When Bi2Sb2Se3Te3 (space group R3m) is calculated with PBE+D3(BJ) (remark: doubtful: the gap is so narrow that the bands may be inverted), the hole mass (harmonic mean over directions) is 0.115 m_e.
We ran GGA-PBEsol on Ba2TiPbO6 (space group Amm2) (+3.6% biaxial strain in the (100) plane, other dimensions held) and found that its hole mass (harmonic mean over directions) is 1.346 m_e, its energy relative to the unstrained cell is 21.61 meV/atom and its mean in-plane stress, positive in tension is 6.319 GPa.
We ran GFN1-xTB (tight binding) on SnSi11 (space group Cm) and found that its hole mass (harmonic mean over directions) is 0.256 m_e, its shear modulus (Hill average) is 42.75 GPa, its Young's modulus (Hill average) is 109.4 GPa, its Poisson's ratio (Hill average) is 0.279 and its Vickers hardness (empirical estimate) is 6.456 GPa.
When Pb2Ge3C5 (space group C2) is calculated with LAK, the hole mass (harmonic mean over directions) is 0.274 m_e.
When ordered Ga0.75Al0.25P (space group Cm) is calculated with MS2, the hole mass (harmonic mean over directions) is 0.271 m_e.
We ran LDA on CdZnS2 (space group P3m1) (+0.5% biaxial strain in the (0001) plane) and found that its hole mass (harmonic mean over directions) is 0.390 m_e, its energy relative to the unstrained cell is 0.309 meV/atom and its mean in-plane stress, positive in tension is 0.617 GPa.
We ran GGA-PBEsol on an ultrathin sheet of germanium(II) selenide (uniaxial strain ε_xx = +1.6%, x ∥ shortest lattice vector) and found that its hole mass (harmonic mean over directions) is 0.119 m_e, its energy relative to the unstrained cell is 1.210 meV/atom and its uniaxial stress, positive in tension is 0.667 N/m.
When LuScTa2Se8 (space group Cm) (biaxially strained by -3% in the (010) plane) is calculated with GGA-PBE, the hole mass (harmonic mean over directions) is 0.414 m_e, the energy relative to the unstrained cell is 12.57 meV/atom and the mean in-plane stress, positive in tension is -2.499 GPa.
We ran GGA-PBEsol on InScAl2N4 (space group Pm) (remark: doubtful) and found that its hole mass (harmonic mean over directions) is 2.301 m_e.
We ran PBE+D3(BJ) on ordered SnS1.25Se0.75 (space group P3m1) (under biaxial strain of +3% in the (0001) plane, other dimensions fixed) and found that its hole mass (harmonic mean over directions) is 0.678 m_e, its energy relative to the unstrained cell is 17.57 meV/atom and its mean in-plane stress, positive in tension is 3.873 GPa.
We ran GGA-PBE on Sc2BaSnO6 (space group R3) (remark: doubtful) and found that its hole mass (harmonic mean over directions) is 2.357 m_e.
When beta-GaAlO3 (space group C2/m) is calculated with GGA-PBE, the hole mass (harmonic mean over directions) is 4.275 m_e.
We ran LDA on lead monotelluride (space group Fm-3m) and found that its hole mass (harmonic mean over directions) is 0.088 m_e. Measurements on it find a hole mass of 0.2 m_e (halite, 300 K).
We ran GGA-PBE on Li2TeO4 (space group Cmcm) (remark: doubtful) and found that its hole mass (harmonic mean over directions) is 2.263 m_e.
When manganous chloride (space group C2/m) (biaxially strained by -3% in the (001) plane) is calculated with LDA (remark: doubtful), the hole mass (harmonic mean over directions) is 1.459 m_e.
When NaCrO2 (space group C2/m) (+1.5% biaxial strain in the (001) plane) is calculated with GGA-PBEsol, the hole mass (harmonic mean over directions) is 2.366 m_e, the largest spin moment on one atom is 2.708 μB, the energy relative to the unstrained cell is 3.851 meV/atom and the mean in-plane stress, positive in tension is 4.350 GPa.